Simulation summary

Task: estimate the r2SCAN+U result for Rb2LiFeMo3O12 (Pnma).
Answer: nearest neighbours (Mo–O) 1.72 Å, nearest neighbours (Li–O) 1.90 Å, nearest neighbours (Fe–O) 1.96 Å and nearest neighbours (Rb–O) 2.82 Å